First-principles data

With LAK on r2SCAN geometries, we obtain for an O atom (bonded to 2 In and 2 Zn at 1.96 to 2.25 Å) in low-density a-InGaZnO4 (ρ = 5.53 g/cm³) (pristine, quenched model 6) (remark: such values missed their lab check; a learned potential made the glass; the sign means little, as η is near 1) a ¹⁷O C_Q of -1.81 MHz.